Calculated properties

Task: estimate the r²SCAN + a Boltzmann size-effect model result for Ta3B4 (#71) (monocrystalline with (101) top facet, current flow in the plane of that facet and normal to [010], zero surface specularity) (remark: not checked against measurements; its bulk resistivity comes from a calculation that missed its lab check).
Answer: film resistivity ρ at t = 5 nm, T = 295 K 23.4 μΩ cm, film resistivity ρ at t = 10 nm, T = 295 K 17.3 μΩ cm and film resistivity ρ at t = 20 nm, T = 295 K 14.1 μΩ cm